DFT results

1. wurtzite Al₀.₇₅Y₀.₂₅N(0001) film sandwiched between Zr-terminated ZrN(111) electrodes under short-circuit conditions, 8 cation layers thick, ordered alloy with minority cations in zigzag chains, rock-salt ZrN strained to match the film, abrupt interfaces, single domain: r²SCAN+rVV10 (remark: not checked against measurements; carriers spilled into the film in r2SCAN+rVV10, so barriers and fields reflect a pinned band edge, not the interface) out-of-plane zero-field polarization of the structure in the film's middle (counted from the layered hexagonal structure) 120.7 μC/cm², electric displacement field in the film's middle 125.4 μC/cm²
2. wurtzite-structured AlN(0001) thin film with ruthenium (0001) top and bottom electrodes shorted together, 8 cation planes thick, hcp Ru strained to fit the film, abrupt single-domain model, with 1/3 H added for each outermost cation at its top interface, polarized toward the top interface: r²SCAN+rVV10 (remark: not checked against measurements) out-of-plane zero-field polarization of the structure in the film's middle (counted from the layered hexagonal structure) 135.4 μC/cm², electric displacement field in the film's middle 135.7 μC/cm², out-of-plane strain in the film's middle (relative to the bulk at the same in-plane lattice) 0.0 %, mean out-of-plane polar cation-anion offset in the bulk 0.59 Å
3. wurtzite Zn₀.₆₇Mg₀.₃₃O(0001) film sandwiched between Ni-terminated NiAl(001) electrodes under short-circuit conditions, 8 cation monolayers, alloy ordered with zigzag chains of the minor cation, misfit taken up by straining the CsCl-type NiAl, atomically abrupt interfaces, no domain walls: r²SCAN+rVV10 (remark: not checked against measurements; a band edge is near the Fermi level in r2SCAN+rVV10, so carriers may spill into the film) out-of-plane zero-field polarization of the structure in the film's middle (counted from the layered hexagonal structure) 84.0 μC/cm², electric displacement field in the film's middle 84.9 μC/cm²
4. polar Pca2_1 ZrO₂(001) slab between the Ti faces of two TiN(111) electrodes shorted together, 8 cation planes thick, rock-salt TiN strained to fit the film, abrupt single-domain model, polarization counted from cubic fluorite, with 1/2 O removed for each outermost cation at its top interface, polarized away from the top interface: r²SCAN+rVV10 (remark: not checked against measurements) out-of-plane zero-field polarization of the structure in the film's middle (counted from cubic fluorite) 50.2 μC/cm², electric displacement field in the film's middle 49.5 μC/cm², out-of-plane strain in the film's middle (relative to the bulk at the same in-plane lattice) 0.1 %, mean out-of-plane polar cation-anion offset in the bulk 0.29 Å
5. (0001)-oriented wurtzite Ga₀.₆₇Sc₀.₃₃N between shorted (110)-oriented molybdenum electrodes, 8 cation planes, ordered, zigzag minority-cation chains, bcc Mo matched to film, single domain: r²SCAN+rVV10 (remark: not checked against measurements; the electrode is strained by up to 5.2%; an interface reacted) out-of-plane zero-field polarization of the structure in the film's middle (counted from the layered hexagonal structure) 116.5 μC/cm², electric displacement field in the film's middle 116.9 μC/cm², out-of-plane strain in the film's middle (relative to the bulk at the same in-plane lattice) 0.3 %
6. WZ Zn₀.₆₇Mg₀.₃₃O(0001) between Ti-terminated TiB₂(0001) plates with no voltage across them, 8 cation layers, ordered alloy with the minority cation in zigzag chains, AlB₂-structure TiB₂ electrodes strained to the film's in-plane lattice, single domain: r²SCAN+rVV10 (remark: not checked against measurements; the electrode is strained by up to 7.3%; an interface reacted; carriers spilled into the film in r2SCAN+rVV10, so barriers and fields reflect a pinned band edge, not the interface) out-of-plane zero-field polarization of the structure in the film's middle (counted from the layered hexagonal structure) 87.3 μC/cm², electric displacement field in the film's middle 90.8 μC/cm²
7. polar Pca2_1 HfO₂(001) slab between the Ti faces of two TiN(111) electrodes shorted together, 8 cation planes thick, rock-salt TiN strained to fit the film, abrupt single-domain model, polarization counted from cubic fluorite, with 1/2 O removed and 1/2 F added for each outermost cation at its top interface, polarized toward the top interface: r²SCAN+rVV10 (remark: not checked against measurements) out-of-plane zero-field polarization of the structure in the film's middle (counted from cubic fluorite) 53.1 μC/cm², electric displacement field in the film's middle 52.8 μC/cm², out-of-plane strain in the film's middle (relative to the bulk at the same in-plane lattice) -0.1 %, mean out-of-plane polar cation-anion offset in the bulk 0.29 Å
8. polar Pca2_1 Hf₀.₅Zr₀.₅O₂(001) slab between the O faces of two IrO₂(100) electrodes shorted together, 8 cation planes thick, ordered alloy, rutile IrO2 strained to fit the film, abrupt single-domain model, polarization counted from cubic fluorite, with 1/2 O removed and 1/2 F added for each outermost cation at its top interface, polarized away from the top interface: r²SCAN+rVV10 (remark: not checked against measurements) out-of-plane zero-field polarization of the structure in the film's middle (counted from cubic fluorite) 40.4 μC/cm², electric displacement field in the film's middle 37.1 μC/cm², out-of-plane strain in the film's middle (relative to the bulk at the same in-plane lattice) 0.3 %, mean out-of-plane polar cation-anion offset in the bulk 0.29 Å
9. (0001)-oriented wurtzite Al₀.₆₇Sc₀.₃₃N between shorted (111)-oriented platinum electrodes, t = 8 cation planes, chain-ordered alloy with zigzag chains of the less abundant cation, fcc Pt lattice-matched to the film by strain, abrupt single-domain model, 1 ML Nb replacing the outermost electrode plane at the top interface, P toward the top interface: r²SCAN+rVV10 (remark: not checked against measurements; an electrode reconstructed) out-of-plane zero-field polarization of the structure in the film's middle (counted from the layered hexagonal structure) 105.3 μC/cm², electric displacement field in the film's middle 104.9 μC/cm², out-of-plane strain in the film's middle (relative to the bulk at the same in-plane lattice) -0.2 %
10. short-circuited Pt/o-Hf₀.₅Zr₀.₅O₂/Pt heterostructure (polar Pca2_1 phase, all layers (111)-oriented), 10-cation-layer film, cation-ordered, fcc Pt electrodes strained to the film's lattice, monodomain, sharp interfaces, polarization referenced to the cubic fluorite phase: r²SCAN+rVV10 (remark: not checked against measurements; an electrode reconstructed) out-of-plane zero-field polarization of the structure in the film's middle (counted from cubic fluorite) 31.9 μC/cm², electric displacement field in the film's middle 31.8 μC/cm², out-of-plane strain in the film's middle (relative to the bulk at the same in-plane lattice) 0.0 %
11. a shorted capacitor of polar (Pca21) Hf0.5Zr0.5O2 (111) between Re(0001) electrodes, 6 cation planes thick, ordered alloy, hcp Re strained to fit the film, abrupt single-domain model, polarization counted from cubic fluorite: r²SCAN+rVV10 (remark: not checked against measurements) out-of-plane zero-field polarization of the structure in the film's middle (counted from cubic fluorite) 34.2 μC/cm², electric displacement field in the film's middle 34.7 μC/cm², out-of-plane strain in the film's middle (relative to the bulk at the same in-plane lattice) 0.0 %, mean out-of-plane polar cation-anion offset in the bulk 0.17 Å
12. orthorhombic (Pca2_1) ZrO₂(001) ferroelectric capacitor with W(110) electrodes at zero bias, 8 cation planes thick, bcc W strained to fit the film, abrupt single-domain model, polarization counted from cubic fluorite, with 1 O removed for each outermost cation at its top interface, polarized toward the top interface: r²SCAN+rVV10 (remark: not checked against measurements) out-of-plane zero-field polarization of the structure in the film's middle (counted from cubic fluorite) 40.7 μC/cm², electric displacement field in the film's middle 38.3 μC/cm², out-of-plane strain in the film's middle (relative to the bulk at the same in-plane lattice) 0.4 %, mean out-of-plane polar cation-anion offset in the bulk 0.29 Å
13. a shorted capacitor of polar (Pca21) Hf0.5Zr0.5O2 (001) on Ti-ended TiN(111) and under Nb-ended NbN(111), 8 cation planes thick, ordered alloy, rock-salt TiN and rock-salt NbN strained to fit the film, abrupt single-domain model, polarization counted from cubic fluorite, polarized toward the top interface: r²SCAN+rVV10 (remark: not checked against measurements; an electrode reconstructed) out-of-plane zero-field polarization of the structure in the film's middle (counted from cubic fluorite) 49.3 μC/cm², electric displacement field in the film's middle 47.9 μC/cm², out-of-plane strain in the film's middle (relative to the bulk at the same in-plane lattice) 0.1 %